According to TM, a film, in (010) orientation, of Pt2B (film thickness ~8 Å) has a work function φ of 5.02 eV.
At the B3PW91 level, a neutral O vacancy defect (site 2 of 4) in HfGe3O8 (space group No. 10) (48 atoms per supercell) shows a calculated widest band gap in the vicinity of the Fermi level of 2.270 eV and a calculated energy gap between occupied and unoccupied states of 2.270 eV.
According to DFT (r2SCAN), the (311) surface of PtIn2 (space group Fm-3m) (5.8 Å film) has a mean NN distance of 2.673 Å, an extent of the slab's atomic coordinates along the surface normal of 4.684 Å and a minimum distance between any two atoms of 2.625 Å.
At the rev-vdW-DF2 level, a sheet of BiSbS3 (space group C2/m) (2 layers) shows an ionization potential of 6.00 eV.